ordered ZnSe0.5S0.5 in P2 by PBEsol → volume 18.7 Å³ per atom
Ge2Sb2S5 in Cm by PET-OMat-S (machine-learned potential) → volume 24.4 Å³ per atom
Pt2Al3 in P-3m1 by PBE → volume 16.3 Å³ per atom
Ir3Te5Se in Cm by r2SCAN → volume 23.4 Å³ per atom